Computed values

crystal	space group	system	functional	remark	result
delta′-strontium metasilicate	-	p-type conduction	r2SCAN+SOC	The holes are so heavy that they may hop rather than move in bands, which the calculation assumes	(S²σ/τ)_max at T = 300 K 7.1 ×10¹⁰ W/(m K² s); (S²σ/τ)_max at T = 600 K 6.7 ×10¹⁰ W/(m K² s); (S²σ/τ)_max at T = 900 K 6.1 ×10¹⁰ W/(m K² s)
Rb2PaF7	C2/c	-	r2SCAN	-	mean onsite force constant of the rubidium atoms 39 N/m; mean onsite force constant of the protactinium atoms 501 N/m; mean onsite force constant of the fluorine atoms 95 N/m
YPt4In4	P63/mmc	-	r2SCAN	-	Y root mean square displacement (1D RMSD) at 298 K 0.076 Å; Pt root mean square displacement (1D RMSD) at 298 K 0.083 Å; In root mean square displacement (1D RMSD) at 298 K 0.086 Å
K2ZnGe2O6	C2221	-	r2SCAN	-	electron Fröhlich parameter αe 3.48; electron polaron stabilization energy 131 meV; electron effective mass including polaronic renormalisation 0.90 m_0; dimensionless Fröhlich hole–phonon coupling constant 8.80; effective longitudinal optical phonon frequency 36 meV
Ga2SeS2	Imm2	-	r2SCAN+SOC	The undoped crystal's own electrons and holes change the coefficient by 10 μV/K or more up to 10¹⁸ per cm³ at 900 K, and the second set's often at heavier doping and lower temperature too. Those values hang on the gap, and on giving electrons and holes the same relaxation time. r2SCAN usually makes a gap too narrow. HSE06 gives these bands a gap of 1.66 eV	σ/τ (undoped, 600 K) 9.7e-05 ×10¹⁸ per Ω m s; σ/τ (undoped, 900 K) 0.0069 ×10¹⁸ per Ω m s
DyCuPb	P63mc	-	r2SCAN	-	superconducting critical temperature Tc at μ* = 0.10 without 4f magnetic moments 0.00 K; superconducting critical temperature Tc at μ* = 0.16 without 4f magnetic moments 0.00 K
Y3Ag4Ge4	Immm	-	r2SCAN	-	Tc (μ* = 0.10) 0.00 K; Tc (μ* = 0.16) 0.00 K
manganese(III) phosphate	C2/c	-	r2SCAN+U	-	F_vib including zero-point energy at 50 K 93 meV per atom; F_vib including zero-point energy at 100 K 92 meV per atom; F_vib including zero-point energy at 200 K 86 meV per atom; F_vib including zero-point energy at 298 K 74 meV per atom; F_vib including zero-point energy at 600 K 6 meV per atom; F_vib including zero-point energy at 1000 K -136 meV per atom
Y3SiTe2	Immm	-	PBEsol+SOC	-	Drude plasma frequency in the a direction 3.7 eV; plasma energy ħω_p in the b direction 4.0 eV; c-axis plasma frequency 3.3 eV
Cu2BeSnS4	I-42m	n-type carriers	r2SCAN+SOC	The undoped crystal's own electrons and holes change the coefficient by 10 μV/K or more up to 10¹⁸ per cm³ at 600 K and up to 10¹⁹ at 900 K, and the second set's often at heavier doping and lower temperature too. Those values hang on the gap, and on giving electrons and holes the same relaxation time. r2SCAN usually makes a gap too narrow. HSE06 gives these bands a gap of 1.16 eV	absolute Seebeck coefficient S(T = 600 K) at doping level N = 1e+18 cm⁻³ -250 μV K⁻¹; absolute Seebeck coefficient S(T = 600 K) at doping level N = 1e+19 cm⁻³ -279 μV K⁻¹; absolute Seebeck coefficient S(T = 600 K) at doping level N = 1e+20 cm⁻³ -167 μV K⁻¹; absolute Seebeck coefficient S(T = 600 K) at doping level N = 1e+21 cm⁻³ -60 μV K⁻¹
SrCaCoF7	Pnma	-	r2SCAN+U	without LO-TO splitting	highest optical phonon frequency at Γ 573 cm⁻¹
perovskite CaTcO3	-	-	r2SCAN	-	Ca root mean square displacement (1D RMSD) at 298 K 0.080 Å; Tc root mean square displacement (1D RMSD) at 298 K 0.051 Å; O root mean square displacement (1D RMSD) at 298 K 0.078 Å